First-principles data

crystal	case	method	remark	result
dimerized Si$_{0.5}$Ge$_{0.5}$(100)-(2×1) with all dimer atoms singly capped by hydrogen	etch step (*Ge)(*GeH)(*Si)Si(OH) + H2O(g) + H2O(g) → (*Ge)(*Si)Si(OH)2 + *GeH2 + H2O(g) (H2O breaking the Si-Ge dimer bond, with a second H2O as the proton's relay), target Si bound before the step to O at 1.66 Å, another Si at 2.36 Å and two Ge neighbours at 2.40 and 2.46 Å, 2.46 Å bond severed, in-plane cell area 1.22 nm²	RPBE//r²SCAN+rVV10	r2SCAN+rVV10 missed its lab check on barriers; one random arrangement of the alloy; the saddle may be that of another motion	activation energy from the adsorbed state 1.39 eV; transition-state energy relative to the separated reactants 1.02 eV; ΔE‡_rev (adsorbed products → TS) 1.38 eV
organosilicate glass (SiCOH) with 25% of its bridges as Si-CH$_2$-Si (Si$_{32}$C$_{16}$O$_{48}$H$_{32}$ model)	reaction Si-O + CH3OH → Si-OCH3 + H-O of one molecule with one Si-O bond, via the lowest-energy TS located among the bonds studied	rev-vdW-DF2 on r²SCAN+rVV10 geometries	barely checked against measurements; the glass is a bond-switching model; probably about 0.2 eV too low, to judge by coupled cluster on molecules	reaction barrier measured from the molecule's most stable state beside the bond 1.19 eV
NH$_2$/NH-terminated β-Si$_3$N$_4$(0001) (6.0 NH$_2$/nm², 6.0 NH/nm²)	etch step (*N)2Si(OH)2 + H2O(g) + H2O(g) → (*N)Si(OH)3 + *NH + H2O(g) (H2O breaking the Si-N back bond, with a second H2O as the proton's relay; once the site has reacted with 1 H2O; the site also has a dative bond to *NH2), in-plane cell area of 1.50 nm²	HSE06-D3(BJ)//r²SCAN+rVV10 with a ωB97M-V cluster correction	r2SCAN+rVV10 missed its lab check on barriers; a higher saddle may lie on the way; a lower path may exist; includes the relief of any strain from the step before; other bonds change too	activation barrier from an intermediate 2.15 eV; transition-state energy relative to the separated reactants 1.04 eV; ΔE‡_rev (adsorbed products → TS) 2.79 eV
2×2 In adatom structure of clean InN(0001)	reaction SiH2Cl2(g) → SiH2Cl* + Cl* (dissociative adsorption; SiH2Cl goes to the In adatom and Cl to the In rest atom) at an adatom and the nearest rest atom (bare In and bare In), surface supercell of 1.30 nm²	RPBE//r²SCAN+rVV10	r2SCAN+rVV10 missed its lab check on barriers; a lower path may exist; the path was followed in a higher electronic state	activation energy from the adsorbed state 0.63 eV; E$_a$,overall (largest energy increase from any state to a later one) 0.88 eV
otherwise clean InP(110)	reaction H* + H* → H2(g) (recombinative desorption) at two bonded surface atoms (In-H and P-H), 1.47 nm² cell	r²SCAN+rVV10	this method missed its lab check on barriers; a higher saddle may lie on the way	activation energy 1.65 eV; ΔE‡_rev (adsorbed products) 1.46 eV
LiF(100)	ligand transfer F* + Al(C2H5)3 → C2H5* + AlF(C2H5)2, which hands C2H5 to a top Li atom (originally bonded to 5 F), 1.18 nm² cell	rev-vdW-DF2//r²SCAN+rVV10	r2SCAN+rVV10 missed its lab check on barriers; a higher saddle may lie on the way; a lower path may exist; the saddle covers only part of the step	activation energy from the adsorbed state 2.23 eV; transition-state energy relative to the separated reactants 1.26 eV; reverse activation energy from an intermediate 1.35 eV; overall activation energy with desorption included, taken as the largest climb from any state to a later one 2.59 eV
hydroxylated monoclinic HfO2(001), with 7.6 bridging OH per nm²	reaction O-H* + O-ZnEt* → (O)2Zn* + C2H6 (later ligand exchange; following O-H* + ZnEt2 → O-ZnEt* + C2H6; the grafted Zn is bonded to two O and one OH of the surface), 1.06 nm² cell	r²SCAN+rVV10	this method missed its lab check on barriers	activation energy 1.71 eV
hydroxylated anatase TiO$_2$(001) with 4.7 terminal OH/nm²	reaction O-H* + SiH2Cl2 → O-SiH2Cl* + HCl (first ligand exchange), surface supercell of 1.28 nm²	r²SCAN+rVV10	this method missed its lab check on barriers; a more strongly bound state lies off this path; other bonds change too; the saddle covers only part of the step	activation energy from the adsorbed state 0.44 eV
hydroxylated β-Ga$_2$O$_3$(010) surface (5.8 terminal OH nm⁻², 5.8 bridging OH nm⁻²)	reaction O-GaMe2* + H2O2 → O-GaMe(OMe)* + H2O (oxidant's insertion; following O-H* + GaMe3 → O-GaMe2* + CH4; the grafted Ga is bonded to one O and one OH of the surface), surface supercell of 1.37 nm²	HSE06-D3(BJ)//r²SCAN+rVV10	not checked against measurements	activation energy from the adsorbed state 1.46 eV; transition-state energy relative to the separated reactants 0.58 eV; ΔE‡_rev (adsorbed products) 5.27 eV
adsorbate-free Co(0001)	reaction Cu(acac)2 → Cu(acac)* + acac* (dissociative adsorption), surface supercell of 0.84 nm²	rev-vdW-DF2//r²SCAN+rVV10	r2SCAN+rVV10 missed its lab check on barriers; a barrierless path may exist; a higher saddle may lie on the way; crowded by its periodic images; the saddle covers only a later part of the step	activation energy from the adsorbed state -0.12 eV; transition-state energy relative to the separated reactants -2.25 eV; E$_a$,overall (largest energy increase from any state to a later one) 0.00 eV
α-cristobalite SiO$_2$(101) with 4.9 Q3 silanols (single Si-OH) per nm²	reaction O-Co(C5H5)* + iPrOH → O-Co(OiPr)* + CpH (co-reactant's ligand exchange; following O-H* + CoCp2 → O-Co(C5H5)* + CpH; the grafted Co is bonded to one O and one OH of the surface), surface supercell of 1.63 nm²	r²SCAN+rVV10	this method missed its lab check on barriers; a second program differs on some of this step's energies; the reference surface isn't in its lowest form; the reference surface relaxed to a lower form	activation energy from the adsorbed state 1.06 eV; transition-state energy relative to the separated reactants 0.04 eV; reverse activation energy from an intermediate 0.71 eV; overall reaction barrier, maximum energy rise from any state to a subsequent state, including product desorption 1.47 eV
ZnO(10-10) (wurtzite, P6_3mc, bare surface)	ligand transfer O* + POCl3 → O-POCl2* + Cl*, which hands Cl to a top Zn atom (originally bonded to 3 O), cell area 1.34 nm²	HSE06-D3(BJ)//r²SCAN+rVV10	not checked against measurements	activation energy from the adsorbed state 0.20 eV; transition-state energy relative to the separated reactants -0.94 eV; activation energy of the reverse reaction 2.73 eV